Relaxed structures from a DFT study of these cases:
- tetrakis(dimethylamido)hafnium adsorbed on a full inhibitor layer of butanal (bound by butanal → C4H7O* + ½ H2; 5.4 per nm²) on bare Pt(111)
- the reaction Hf(NMe2)4 → C8H23HfN4* + H* (by C-H scission; Hf(NMe2)4 = tetrakis(dimethylamido)hafnium) at a full inhibitor layer of butanal (bound by butanal → C4H7O* + ½ H2; 5.4 per nm²) on bare Pt(111)
- the reaction [C4H7O]* + Hf(NMe2)4 → NMe2* + [C4H7O]Hf(NMe2)3* (Hf(NMe2)4 = tetrakis(dimethylamido)hafnium) at a full inhibitor layer of butanal (bound by butanal → C4H7O* + ½ H2; 5.4 per nm²) on bare Pt(111)
- the reaction Hf(NMe2)4 → Hf(NMe2)3* + NMe2* (Hf(NMe2)4 = tetrakis(dimethylamido)hafnium) at a full inhibitor layer of butanal (bound by butanal → C4H7O* + ½ H2; 5.4 per nm²) on bare Pt(111)
- tetrakis(dimethylamido)hafnium adsorbed on a full inhibitor layer of butanal (bound by butanal → C4H7O* + ½ H2; 5.4 per nm²), less one molecule per cell, on bare Pt(111)
- the reaction Hf(NMe2)4 → C8H23HfN4* + H* (by C-H scission; Hf(NMe2)4 = tetrakis(dimethylamido)hafnium) at a full inhibitor layer of butanal (bound by butanal → C4H7O* + ½ H2; 5.4 per nm²), less one molecule per cell, on bare Pt(111)
- the reaction [C4H7O]* + Hf(NMe2)4 → NMe2* + [C4H7O]Hf(NMe2)3* (Hf(NMe2)4 = tetrakis(dimethylamido)hafnium) at a full inhibitor layer of butanal (bound by butanal → C4H7O* + ½ H2; 5.4 per nm²), less one molecule per cell, on bare Pt(111)
- the reaction Hf(NMe2)4 → Hf(NMe2)3* + NMe2* (Hf(NMe2)4 = tetrakis(dimethylamido)hafnium) at a full inhibitor layer of butanal (bound by butanal → C4H7O* + ½ H2; 5.4 per nm²), less one molecule per cell, on bare Pt(111)

They can include metastable forms and reference structures, such as a clean host or a free molecule. Learned potentials proposed many of the starting structures, and made any amorphous part.

A slab (C40H80HfN4O8Pt100), relaxed in r2SCAN+rVV10 with the first 50 atoms held:
233
Lattice="13.878 0 0 -6.939 12.0187 0 0 0 32.5" pbc="T T F"
Pt 0 1.602 6
Pt 2.776 1.602 6
Pt 5.551 1.602 6
Pt 8.327 1.602 6
Pt 11.102 1.602 6
Pt -1.388 4.006 6
Pt 1.388 4.006 6
Pt 4.163 4.006 6
Pt 6.939 4.006 6
Pt 9.715 4.006 6
Pt -2.776 6.41 6
Pt 0 6.41 6
Pt 2.776 6.41 6
Pt 5.551 6.41 6
Pt 8.327 6.41 6
Pt -4.163 8.814 6
Pt -1.388 8.814 6
Pt 1.388 8.814 6
Pt 4.163 8.814 6
Pt 6.939 8.814 6
Pt -5.551 11.217 6
Pt -2.776 11.217 6
Pt 0 11.217 6
Pt 2.776 11.217 6
Pt 5.551 11.217 6
Pt 1.388 0.801 8.266
Pt 4.163 0.801 8.266
Pt 6.939 0.801 8.266
Pt 9.715 0.801 8.266
Pt 12.49 0.801 8.266
Pt 0 3.205 8.266
Pt 2.776 3.205 8.266
Pt 5.551 3.205 8.266
Pt 8.327 3.205 8.266
Pt 11.102 3.205 8.266
Pt -1.388 5.609 8.266
Pt 1.388 5.609 8.266
Pt 4.163 5.609 8.266
Pt 6.939 5.609 8.266
Pt 9.715 5.609 8.266
Pt -2.776 8.012 8.266
Pt 0 8.012 8.266
Pt 2.776 8.012 8.266
Pt 5.551 8.012 8.266
Pt 8.327 8.012 8.266
Pt -4.163 10.416 8.266
Pt -1.388 10.416 8.266
Pt 1.388 10.416 8.266
Pt 4.163 10.416 8.266
Pt 6.939 10.416 8.266
Pt 2.796 0.006 10.508
Pt 5.573 0.001 10.537
Pt 8.375 0.015 10.497
Pt 11.149 0.011 10.535
Pt 1.427 2.433 10.509
Pt 4.232 2.406 10.524
Pt 6.984 2.402 10.505
Pt 12.506 2.367 10.503
Pt -2.746 4.776 10.487
Pt 0.054 4.803 10.514
Pt 2.792 4.806 10.536
Pt 5.587 4.831 10.516
Pt 8.391 4.794 10.516
Pt -4.128 7.232 10.524
Pt -1.359 7.195 10.521
Pt 1.448 7.237 10.529
Pt 6.952 7.211 10.515
Pt -2.743 9.619 10.525
Pt 2.795 9.606 10.537
Pt 5.585 9.614 10.498
Pt -6.877 11.989 10.537
Pt 9.749 2.393 10.644
Pt 4.216 7.205 10.553
Pt -5.487 9.62 10.589
Pt 0.03 9.575 10.555
Pt 0.09 1.598 12.742
Pt 2.858 1.671 12.743
Pt -1.258 3.979 12.721
Pt 7.002 4.063 12.744
Pt 8.351 6.445 12.734
Pt 0.125 11.23 12.73
Pt 4.227 4.042 12.776
Pt -2.613 6.359 12.761
Pt 0.128 6.416 12.764
Pt 2.862 6.434 12.796
Pt 4.258 8.84 12.813
Pt 7.009 8.843 12.795
Pt -1.267 8.856 12.816
Pt 2.878 11.221 12.777
Pt 5.637 11.201 12.811
Pt -2.663 11.283 12.788
Pt 5.647 1.659 12.904
Pt 8.462 1.652 12.866
Pt -4.077 8.775 12.933
Pt 11.226 1.598 13.028
Pt 1.479 4.015 13.033
Pt 9.787 4.067 12.968
Pt 5.616 6.433 13.028
Pt 1.502 8.828 13.049
Pt -5.449 11.25 12.962
C 6.307 1.669 14.727
C -3.338 8.647 14.734
C 10.061 4.764 14.769
C -4.775 11.552 14.771
O 7.529 1.576 14.922
O -3.045 5.719 14.921
O -2.107 8.723 14.862
C 11.484 1.7 14.982
C 1.408 3.84 15.017
C 5.833 6.292 14.994
C 1.446 8.794 15.027
O -3.568 11.424 14.989
H -0.068 10.306 15.112
H -0.344 5.055 15.158
H 4.347 4.854 15.387
H 3.769 6.494 15.438
H 0.697 0.827 15.524
O 12.259 2.491 15.463
O 6.885 6.526 15.537
H 3.852 11.782 15.479
H 9.589 1.006 15.592
H 4.488 2.346 15.591
O 2.051 2.994 15.584
C 0.555 4.852 15.75
H 1.14 5.782 15.722
O 1.925 7.882 15.652
C 0.767 9.957 15.731
H 1.494 10.782 15.733
C 10.633 0.786 15.839
H 9.204 3.134 15.841
H 8.282 4.608 15.802
C 4.603 5.858 15.758
H 9.118 7.524 15.798
C 5.367 1.768 15.89
C 9.301 4.216 15.942
H 7.383 11.173 15.935
C -5.718 11.947 15.875
H 4.991 0.747 16.041
C -4.191 8.447 15.957
H -4.953 9.234 15.971
H 4.838 8.642 16.194
H 5.061 10.366 16.447
C 4.594 9.467 16.88
H 3.512 9.592 16.868
H 2.724 0.898 17.035
H 6.325 3.35 16.969
H -2.633 7.598 17.138
H -0.285 8.676 17.078
C 0.297 9.6 17.136
H -1.4 10.938 17.068
C 1.916 0.185 17.206
C 6.024 2.314 17.152
H -0.506 3.632 17.156
C 0.185 4.476 17.181
C -3.357 8.41 17.233
C 10.896 0.941 17.333
H 6.948 1.764 17.343
C 9.86 4.637 17.295
H 9.988 5.72 17.302
C 4.767 5.88 17.269
H -1.33 6.008 17.315
H -2.771 9.328 17.294
H 10.861 4.212 17.416
H 11.857 0.483 17.585
H 11 2.004 17.563
H 3.088 4.558 17.588
H 5.557 5.185 17.568
H 5.088 6.873 17.589
H 6.85 8.219 17.622
H -4.557 11.28 17.565
H 1.072 4.149 17.725
H 2.691 6.272 17.705
C -0.557 10.711 17.727
H 1.161 9.393 17.775
H 8.815 0.773 17.88
H 0.487 1.659 17.875
C 3.453 5.524 17.942
C -0.455 5.669 17.874
H 0.244 6.507 17.932
H 7.026 9.968 17.857
H 0.019 11.628 17.861
H 2.766 11.279 18.061
C 9.777 0.344 18.173
C 0.953 0.743 18.242
H 4.155 2.738 18.171
C 6.514 9.07 18.233
N 5.072 9.224 18.218
H 7.962 4.669 18.339
C 5.102 2.227 18.357
C 8.951 4.213 18.439
H 9.025 7.388 18.445
H 0.157 0.032 18.476
H 8.814 3.129 18.463
C -4.174 8.243 18.504
H 4.873 1.185 18.595
H -4.776 9.13 18.706
H -0.964 10.426 18.701
H -0.776 5.423 18.889
H 3.562 5.476 19.029
H 9.922 0.558 19.233
H 1.472 0.977 19.174
H 5.561 2.681 19.238
H 6.885 8.909 19.257
H 9.364 4.519 19.403
H -3.517 8.088 19.363
H 6.592 6.574 19.536
H 0.613 8.2 19.611
H 1.963 7.09 19.863
H 5.134 11.834 19.894
H 5.677 5.186 20.136
Hf 4.409 8.895 20.116
H 0.94 10.636 20.207
C 1.469 7.979 20.264
N 2.389 9.096 20.343
C 6.063 6.182 20.406
N 5.002 7.074 20.814
C 1.735 10.274 20.876
C 5.439 11.682 20.933
H 2.452 11.085 21.014
H 6.492 11.991 21.016
H 6.798 6.035 21.212
H 1.061 7.72 21.254
N 5.248 10.304 21.327
H 11.789 0.354 21.558
H 3.809 5.584 21.743
H 1.27 10.069 21.853
C 4.286 6.552 21.963
H 3.496 7.242 22.28
C 5.716 10.07 22.677
H 4.955 6.397 22.823
H 6.787 10.301 22.781
H 5.576 9.025 22.961
H 5.179 10.694 23.408

A slab (C40H80HfN4O8Pt100), relaxed in r2SCAN+rVV10 with the first 50 atoms held:
233
Lattice="13.878 0 0 -6.939 12.0187 0 0 0 32.5" pbc="T T F"
Pt 0 1.602 6
Pt 2.776 1.602 6
Pt 5.551 1.602 6
Pt 8.327 1.602 6
Pt 11.102 1.602 6
Pt -1.388 4.006 6
Pt 1.388 4.006 6
Pt 4.163 4.006 6
Pt 6.939 4.006 6
Pt 9.715 4.006 6
Pt -2.776 6.41 6
Pt 0 6.41 6
Pt 2.776 6.41 6
Pt 5.551 6.41 6
Pt 8.327 6.41 6
Pt -4.163 8.814 6
Pt -1.388 8.814 6
Pt 1.388 8.814 6
Pt 4.163 8.814 6
Pt 6.939 8.814 6
Pt -5.551 11.217 6
Pt -2.776 11.217 6
Pt 0 11.217 6
Pt 2.776 11.217 6
Pt 5.551 11.217 6
Pt 1.388 0.801 8.266
Pt 4.163 0.801 8.266
Pt 6.939 0.801 8.266
Pt 9.715 0.801 8.266
Pt 12.49 0.801 8.266
Pt 0 3.205 8.266
Pt 2.776 3.205 8.266
Pt 5.551 3.205 8.266
Pt 8.327 3.205 8.266
Pt 11.102 3.205 8.266
Pt -1.388 5.609 8.266
Pt 1.388 5.609 8.266
Pt 4.163 5.609 8.266
Pt 6.939 5.609 8.266
Pt 9.715 5.609 8.266
Pt -2.776 8.012 8.266
Pt 0 8.012 8.266
Pt 2.776 8.012 8.266
Pt 5.551 8.012 8.266
Pt 8.327 8.012 8.266
Pt -4.163 10.416 8.266
Pt -1.388 10.416 8.266
Pt 1.388 10.416 8.266
Pt 4.163 10.416 8.266
Pt 6.939 10.416 8.266
Pt 2.794 0.007 10.507
Pt 5.57 0.001 10.539
Pt 8.375 0.014 10.496
Pt 11.149 0.011 10.536
Pt 1.425 2.432 10.509
Pt 4.232 2.406 10.524
Pt 6.984 2.402 10.505
Pt 12.503 2.366 10.505
Pt -2.747 4.775 10.487
Pt 0.052 4.801 10.512
Pt 2.791 4.805 10.535
Pt 5.587 4.831 10.516
Pt 8.391 4.793 10.515
Pt -4.129 7.231 10.523
Pt -1.36 7.194 10.52
Pt 1.448 7.236 10.526
Pt 6.951 7.211 10.514
Pt -2.743 9.62 10.525
Pt 2.795 9.607 10.536
Pt 5.584 9.615 10.498
Pt -6.878 11.989 10.539
Pt 9.749 2.391 10.647
Pt 4.216 7.205 10.553
Pt -5.489 9.62 10.587
Pt 0.029 9.575 10.555
Pt 0.087 1.597 12.745
Pt 2.857 1.673 12.742
Pt -1.263 3.976 12.721
Pt 7 4.065 12.743
Pt 8.348 6.444 12.733
Pt 0.125 11.231 12.729
Pt 4.225 4.043 12.776
Pt -2.613 6.358 12.759
Pt 0.125 6.415 12.76
Pt 2.859 6.433 12.794
Pt 4.256 8.84 12.812
Pt 7.007 8.842 12.793
Pt -1.269 8.856 12.814
Pt 2.877 11.221 12.776
Pt 5.635 11.201 12.813
Pt -2.66 11.288 12.79
Pt 5.646 1.663 12.907
Pt 8.463 1.654 12.868
Pt -4.078 8.773 12.927
Pt 11.224 1.595 13.041
Pt 1.475 4.014 13.03
Pt 9.785 4.068 12.97
Pt 5.613 6.433 13.027
Pt 1.5 8.827 13.041
Pt -5.45 11.249 12.963
C 6.319 1.676 14.724
C -3.342 8.645 14.729
C 10.059 4.77 14.768
C -4.749 11.553 14.759
O 7.545 1.58 14.908
O -3.044 5.723 14.918
O -2.111 8.72 14.861
C 11.487 1.682 14.996
C 1.405 3.841 15.014
C 5.828 6.295 14.995
C 1.439 8.777 15.018
O -3.536 11.42 14.958
H -0.365 5.029 15.149
H -0.055 10.309 15.109
H 4.354 4.839 15.371
H 3.764 6.474 15.441
H 0.738 0.829 15.536
O 12.283 2.454 15.475
O 6.874 6.547 15.542
H 3.786 11.782 15.467
H 4.532 2.389 15.621
O 2.059 3.005 15.583
O 1.91 7.856 15.635
H 9.584 1.054 15.658
C 0.538 4.844 15.741
H 1.108 5.783 15.702
C 0.771 9.941 15.73
H 1.508 10.756 15.747
H 9.171 3.152 15.834
H 8.289 4.652 15.82
C 4.603 5.841 15.754
H 9.118 7.518 15.79
C 10.625 0.782 15.859
C 5.398 1.781 15.9
C 9.298 4.231 15.945
C -4.202 8.448 15.947
H -4.972 9.227 15.948
C -5.664 11.956 15.882
H 4.993 0.769 16.036
H -6.436 11.179 15.972
H 4.836 8.597 16.176
H 5.024 10.33 16.395
C 4.558 9.434 16.834
H 3.475 9.54 16.786
H 2.813 0.916 16.986
H 6.417 3.313 16.995
H -0.317 8.663 17.05
C 0.284 9.573 17.126
H -1.376 10.958 17.063
C 2.006 0.211 17.19
C 6.087 2.284 17.163
H -0.504 3.626 17.162
C 0.175 4.48 17.176
H -2.648 7.624 17.153
C -3.382 8.428 17.232
C 10.949 0.88 17.347
H 6.995 1.701 17.33
C 9.884 4.622 17.295
H 10.032 5.703 17.316
C 4.766 5.847 17.265
H -1.355 5.999 17.282
H -2.807 9.353 17.295
H 10.879 4.177 17.395
H 11.912 0.397 17.54
H 11.083 1.933 17.611
H 3.101 4.506 17.574
H 5.561 5.155 17.557
H 5.079 6.84 17.595
H -4.463 11.308 17.552
H 1.066 4.174 17.724
H 2.683 6.213 17.692
H 6.82 8.27 17.659
C -0.549 10.694 17.728
H 1.138 9.338 17.769
H 0.611 1.71 17.873
C 3.454 5.475 17.932
C -0.481 5.675 17.852
H 0.21 6.518 17.902
H 6.94 10.025 17.899
H 0.051 11.591 17.891
H 8.902 0.764 18.031
H 2.783 11.222 18.017
C 9.859 0.269 18.214
C 1.075 0.793 18.241
H 4.252 2.756 18.223
N 4.996 9.228 18.193
C 6.441 9.112 18.257
C 5.18 2.204 18.381
C 8.987 4.199 18.449
H 8.004 4.672 18.373
H 8.998 7.391 18.425
H 0.278 0.094 18.498
H 8.833 3.117 18.46
C -4.22 8.26 18.489
H 4.916 1.166 18.601
H -4.843 9.137 18.667
H -0.977 10.4 18.69
H -0.806 5.438 18.868
H 3.557 5.427 19.019
H 1.615 1.03 19.16
H 10.091 0.381 19.275
H 5.672 2.62 19.263
H 6.784 8.961 19.294
H 9.422 4.484 19.409
H -3.578 8.127 19.363
H 6.538 6.644 19.55
H 0.529 8.13 19.614
H 1.915 7.047 19.802
H 5.485 11.796 19.781
H 5.662 5.231 20.147
Hf 4.313 8.912 20.081
C 1.404 7.907 20.242
N 2.293 9.047 20.349
H 0.797 10.545 20.268
C 6.012 6.241 20.417
N 4.917 7.097 20.812
C 1.604 10.186 20.923
C 5.573 11.674 20.862
H 2.298 11.012 21.088
H 6.633 11.799 21.132
H 6.745 6.119 21.23
H 1.019 7.6 21.229
H 11.961 0.484 21.335
N 5.055 10.39 21.27
H 3.799 5.552 21.735
H 1.146 9.931 21.892
C 4.218 6.546 21.957
H 3.384 7.19 22.256
C 5.143 10.211 22.704
H 4.882 6.433 22.827
H 4.748 9.236 23.003
H 6.183 10.268 23.062
H 4.57 10.981 23.243

A slab (C32H56O8Pt100), relaxed in r2SCAN+rVV10 with the first 50 atoms held:
196
Lattice="13.878 0 0 -6.939 12.0187 0 0 0 27.5" pbc="T T F"
Pt 0 1.602 6
Pt 2.776 1.602 6
Pt 5.551 1.602 6
Pt 8.327 1.602 6
Pt 11.102 1.602 6
Pt -1.388 4.006 6
Pt 1.388 4.006 6
Pt 4.163 4.006 6
Pt 6.939 4.006 6
Pt 9.715 4.006 6
Pt -2.776 6.41 6
Pt 0 6.41 6
Pt 2.776 6.41 6
Pt 5.551 6.41 6
Pt 8.327 6.41 6
Pt -4.163 8.814 6
Pt -1.388 8.814 6
Pt 1.388 8.814 6
Pt 4.163 8.814 6
Pt 6.939 8.814 6
Pt -5.551 11.217 6
Pt -2.776 11.217 6
Pt 0 11.217 6
Pt 2.776 11.217 6
Pt 5.551 11.217 6
Pt 1.388 0.801 8.266
Pt 4.163 0.801 8.266
Pt 6.939 0.801 8.266
Pt 9.715 0.801 8.266
Pt 12.49 0.801 8.266
Pt 0 3.205 8.266
Pt 2.776 3.205 8.266
Pt 5.551 3.205 8.266
Pt 8.327 3.205 8.266
Pt 11.102 3.205 8.266
Pt -1.388 5.609 8.266
Pt 1.388 5.609 8.266
Pt 4.163 5.609 8.266
Pt 6.939 5.609 8.266
Pt 9.715 5.609 8.266
Pt -2.776 8.012 8.266
Pt 0 8.012 8.266
Pt 2.776 8.012 8.266
Pt 5.551 8.012 8.266
Pt 8.327 8.012 8.266
Pt -4.163 10.416 8.266
Pt -1.388 10.416 8.266
Pt 1.388 10.416 8.266
Pt 4.163 10.416 8.266
Pt 6.939 10.416 8.266
Pt 2.797 0.008 10.509
Pt 5.571 0.004 10.535
Pt 8.372 0.015 10.493
Pt 11.149 0.011 10.529
Pt 1.425 2.433 10.508
Pt 4.229 2.413 10.526
Pt 6.985 2.401 10.505
Pt 12.507 2.368 10.511
Pt -2.742 4.775 10.491
Pt 0.053 4.803 10.517
Pt 2.793 4.808 10.539
Pt 5.59 4.83 10.52
Pt 8.396 4.79 10.517
Pt -4.128 7.227 10.52
Pt -1.358 7.193 10.522
Pt 1.449 7.235 10.536
Pt 6.953 7.208 10.514
Pt -2.739 9.62 10.522
Pt 2.793 9.603 10.535
Pt 5.584 9.612 10.493
Pt -6.875 11.992 10.537
Pt 9.754 2.391 10.646
Pt 4.217 7.201 10.554
Pt -5.489 9.622 10.582
Pt 0.032 9.576 10.55
Pt 0.089 1.599 12.749
Pt 2.861 1.674 12.741
Pt -1.254 3.978 12.734
Pt 7.01 4.059 12.744
Pt 8.356 6.443 12.736
Pt 0.118 11.23 12.726
Pt 4.235 4.049 12.788
Pt -2.613 6.355 12.767
Pt 0.127 6.417 12.772
Pt 2.865 6.437 12.806
Pt 4.254 8.838 12.803
Pt 7.013 8.841 12.786
Pt -1.274 8.85 12.816
Pt 2.874 11.218 12.761
Pt 5.642 11.196 12.796
Pt -2.665 11.284 12.793
Pt 8.465 1.646 12.867
Pt 5.656 1.657 12.897
Pt -4.066 8.78 12.906
Pt 11.227 1.594 13.04
Pt 1.483 4.019 13.025
Pt 9.796 4.065 12.971
Pt 5.619 6.431 13.037
Pt -5.448 11.253 12.967
Pt 1.491 8.831 13.061
C 6.289 1.69 14.733
C -3.384 8.629 14.73
C 10.099 4.716 14.785
C -4.779 11.534 14.783
O -3.041 5.693 14.947
O -2.169 8.704 14.923
O 7.499 1.568 14.96
C 11.483 1.574 15
C 1.444 3.828 15.005
C 5.894 6.338 14.997
C 1.408 8.861 15.041
O -3.569 11.429 14.995
H -0.186 10.301 15.065
H -0.253 5.105 15.222
H 3.903 11.577 15.234
H 4.39 2.307 15.465
O 12.19 2.383 15.549
O 2.037 2.931 15.549
O 7.004 6.36 15.473
H 3.897 6.907 15.474
H 0.666 0.75 15.587
H 9.024 7.453 15.628
H 9.66 0.76 15.682
H 4.254 5.217 15.68
H 1.276 5.792 15.709
O 1.949 8.009 15.697
C 0.647 9.995 15.708
H 1.338 10.849 15.723
C 10.724 0.508 15.773
H 9.295 3.012 15.77
C 0.67 4.879 15.77
H -5.138 9.145 15.783
C 5.308 1.863 15.856
H 8.379 4.485 15.9
C 4.658 6.224 15.861
C -4.344 8.394 15.857
H 7.397 11.075 15.948
C -5.726 11.872 15.906
C 9.402 4.082 15.953
H 5.035 0.847 16.165
H 6.143 3.663 16.673
C 5.867 2.663 17.028
H -0.437 8.727 17.048
H -1.581 10.93 17.046
H 2.638 0.885 17.109
C 0.153 9.645 17.106
C 1.913 0.079 17.24
C 11.151 0.382 17.227
H -0.291 3.632 17.222
C 0.366 4.505 17.215
C -3.714 8.36 17.241
H 12.211 0.122 17.262
H 11.056 3.982 17.313
C 10.038 4.382 17.304
C 4.932 6.468 17.341
H -2.964 7.565 17.268
H 6.789 2.198 17.386
H 10.126 5.463 17.429
H -1.184 6.002 17.398
H -3.176 9.294 17.425
H 5.406 7.448 17.455
H 3.468 10.373 17.459
H -4.459 11.203 17.513
H 11.06 1.352 17.723
H 1.289 4.208 17.721
H 5.661 5.737 17.703
C -0.698 10.772 17.672
H -0.142 11.714 17.707
H 3.904 3.183 17.783
H 2.947 7.176 17.843
H 1.006 9.434 17.757
C -0.287 5.678 17.933
C 3.384 11.347 17.95
H 3.156 5.438 18.038
H 0.394 6.531 17.983
H 2.326 11.621 17.96
H 0.356 1.33 18.075
C 4.844 2.764 18.15
H 8.536 7.221 18.112
C 3.651 6.405 18.16
C 0.932 0.442 18.344
H 9.116 2.707 18.337
C 9.1 8.136 18.308
H 8.383 8.962 18.324
C 9.219 3.791 18.443
H 8.213 4.217 18.464
H -6.713 11.647 18.534
H 4.625 1.777 18.565
H -1.04 10.546 18.684
H 5.204 3.399 18.962
H -0.578 5.412 18.951
H 3.707 11.231 18.986
H 3.856 6.54 19.223
H 1.455 0.65 19.279
H -4.336 8.058 19.303
H 9.689 3.988 19.409

A slab (C40H80HfN4O8Pt100), relaxed in r2SCAN+rVV10 with the first 50 atoms held:
233
Lattice="13.878 0 0 -6.939 12.0187 0 0 0 32.5" pbc="T T F"
Pt 0 1.602 6
Pt 2.776 1.602 6
Pt 5.551 1.602 6
Pt 8.327 1.602 6
Pt 11.102 1.602 6
Pt -1.388 4.006 6
Pt 1.388 4.006 6
Pt 4.163 4.006 6
Pt 6.939 4.006 6
Pt 9.715 4.006 6
Pt -2.776 6.41 6
Pt 0 6.41 6
Pt 2.776 6.41 6
Pt 5.551 6.41 6
Pt 8.327 6.41 6
Pt -4.163 8.814 6
Pt -1.388 8.814 6
Pt 1.388 8.814 6
Pt 4.163 8.814 6
Pt 6.939 8.814 6
Pt -5.551 11.217 6
Pt -2.776 11.217 6
Pt 0 11.217 6
Pt 2.776 11.217 6
Pt 5.551 11.217 6
Pt 1.388 0.801 8.266
Pt 4.163 0.801 8.266
Pt 6.939 0.801 8.266
Pt 9.715 0.801 8.266
Pt 12.49 0.801 8.266
Pt 0 3.205 8.266
Pt 2.776 3.205 8.266
Pt 5.551 3.205 8.266
Pt 8.327 3.205 8.266
Pt 11.102 3.205 8.266
Pt -1.388 5.609 8.266
Pt 1.388 5.609 8.266
Pt 4.163 5.609 8.266
Pt 6.939 5.609 8.266
Pt 9.715 5.609 8.266
Pt -2.776 8.012 8.266
Pt 0 8.012 8.266
Pt 2.776 8.012 8.266
Pt 5.551 8.012 8.266
Pt 8.327 8.012 8.266
Pt -4.163 10.416 8.266
Pt -1.388 10.416 8.266
Pt 1.388 10.416 8.266
Pt 4.163 10.416 8.266
Pt 6.939 10.416 8.266
Pt 2.782 0.005 10.515
Pt 5.576 0.021 10.51
Pt 8.372 0.014 10.48
Pt 11.148 0.006 10.541
Pt -1.362 2.362 10.503
Pt 1.428 2.426 10.519
Pt 4.216 2.411 10.526
Pt 6.969 2.406 10.514
Pt -2.746 4.782 10.485
Pt 0.06 4.799 10.51
Pt 2.794 4.808 10.543
Pt 5.58 4.838 10.532
Pt 8.38 4.788 10.516
Pt -4.138 7.229 10.519
Pt -1.359 7.196 10.51
Pt 1.449 7.236 10.531
Pt 6.945 7.207 10.523
Pt -2.749 9.619 10.509
Pt 0.034 9.581 10.542
Pt 5.574 9.61 10.519
Pt -6.897 11.977 10.55
Pt 9.771 2.408 10.606
Pt 4.219 7.218 10.581
Pt -5.498 9.623 10.584
Pt 2.796 9.594 10.553
Pt 0.084 1.593 12.742
Pt -1.273 3.976 12.707
Pt 0.106 6.411 12.749
Pt 8.352 6.424 12.735
Pt 0.084 11.246 12.722
Pt 2.82 11.23 12.747
Pt -2.668 11.265 12.748
Pt 2.865 1.649 12.765
Pt 8.429 1.625 12.803
Pt 4.222 4.024 12.786
Pt 7.001 4.032 12.766
Pt -2.632 6.357 12.751
Pt 2.85 6.425 12.793
Pt -1.305 8.849 12.795
Pt 7.039 8.814 12.785
Pt -4.077 8.783 12.918
Pt 4.239 8.804 12.9
Pt 5.656 11.209 12.867
Pt 5.643 1.644 12.952
Pt 11.203 1.601 13.022
Pt 9.773 4.049 12.955
Pt -5.432 11.253 12.997
Pt 1.466 4.005 13.059
Pt 5.62 6.403 13.086
Pt 1.454 8.822 13.07
H 4.88 10.067 13.921
C -3.42 8.644 14.746
C 6.124 1.669 14.849
C 10.007 4.733 14.766
C -4.933 11.573 14.869
C 11.412 1.646 14.977
C 1.284 3.898 15.035
O -3.089 5.667 14.966
O -2.205 8.704 14.951
C 1.248 8.825 15.021
H -0.273 10.34 15.003
H -0.502 5.077 15.051
C 5.739 6.283 15.051
O 7.287 1.515 15.194
O -3.799 11.364 15.265
H 9.47 0.89 15.392
H 0.602 1.034 15.396
H 4.12 4.968 15.367
H 3.673 6.64 15.415
O 12.217 2.361 15.528
H 4.252 2.498 15.465
H 3.811 11.744 15.523
O 1.911 3.092 15.682
H 8.159 4.529 15.674
C 0.372 4.915 15.691
H 0.937 5.857 15.652
O 6.767 6.456 15.672
H 9.032 7.458 15.727
O 1.695 7.938 15.726
H 3.858 9.48 15.731
C 0.533 10.005 15.667
H 1.247 10.841 15.676
C 0.952 0.083 15.815
C 10.481 0.755 15.788
H 9.132 3.101 15.828
C 4.446 5.941 15.763
H -5.185 9.156 15.792
H 7.02 11.44 15.755
C 5.039 1.862 15.878
C 9.18 4.19 15.899
C -4.372 8.432 15.896
H 4.569 0.879 15.996
H 6.016 9.342 15.962
C 3.715 9.47 16.817
H -1.742 10.987 16.852
H 5.934 3.417 17.038
H -0.585 8.767 17.003
C 6.043 9.228 17.05
H -0.795 3.782 17.082
C -0.072 4.598 17.116
H -1.518 6.196 17.112
C -0.022 9.702 17.053
C 1.484 0.28 17.226
H 2.312 0.988 17.172
C 5.581 2.394 17.198
H 9.752 5.766 17.226
C -3.681 8.515 17.25
H 2.708 9.545 17.211
C 10.535 1.023 17.29
C 9.62 4.684 17.271
C 4.517 5.907 17.282
H -2.89 7.762 17.283
H 6.463 8.247 17.274
H -3.187 9.484 17.334
H 10.679 2.094 17.447
H 2.76 4.676 17.398
H 8.392 0.981 17.466
H 6.464 1.823 17.486
H 10.607 4.274 17.509
H 6.677 9.997 17.493
H 5.243 5.159 17.609
H 2.429 6.386 17.582
N 4.697 9.339 17.624
C -0.918 10.825 17.55
H -5.032 11.359 17.603
H -0.368 11.762 17.637
H 11.419 0.545 17.723
H -0.065 1.695 17.749
H 0.773 4.25 17.713
C -0.701 5.836 17.741
H 4.883 6.861 17.666
C 3.139 5.596 17.841
H 0.031 6.645 17.82
H 0.797 9.533 17.762
C 9.26 0.577 17.991
H 3.614 2.819 18.019
H 2.205 11.507 18.009
H 7.639 4.783 18.119
C 0.415 0.808 18.167
H 13.513 0.059 18.337
C 4.548 2.339 18.314
C 8.607 4.329 18.349
H 8.653 7.404 18.295
H 8.45 3.25 18.416
C -4.636 8.318 18.415
H 8.547 9.158 18.495
H -1.348 10.591 18.529
H 4.317 1.3 18.567
H -1.102 5.632 18.738
H 3.147 5.463 18.925
H 9.216 0.93 19.026
H 0.839 1.075 19.139
H 4.915 2.832 19.219
H 8.929 4.687 19.331
H -4.097 8.248 19.364
H 0.857 8.321 19.416
H 6.625 6.464 19.458
H 2.364 7.434 19.588
H 6.83 8.206 19.613
Hf 4.375 9.203 19.842
H 3.942 11.941 20.02
C 6.467 7.311 20.137
C 1.722 8.18 20.074
H 12.447 0.708 20.17
H 0.763 10.705 20.171
N 2.438 9.433 20.301
N 5.068 7.451 20.504
H 4.692 5.382 20.614
N 5.498 10.658 20.632
C 4.859 11.966 20.618
C 1.569 10.442 20.867
H -6.411 11.365 20.872
H 7.113 7.177 21.015
H 1.365 7.745 21.017
H 2.125 11.35 21.1
C 4.572 6.294 21.213
C 6.758 10.676 21.347
H 7.207 9.683 21.368
H 3.514 6.41 21.45
H 11.529 0.275 21.632
H 1.104 10.082 21.794
H 5.119 6.147 22.153
H 6.617 11.007 22.385
